Computed values

Compound  Space group  Theory  ⟨q_Bader⟩(Sc) [e]  ⟨q_Bader⟩(H) [e]  ⟨q_Bader⟩(Br) [e]
ScHBr2  P63/mmc, hexagonal  r²SCAN+rVV10  1.84  -0.59  -0.63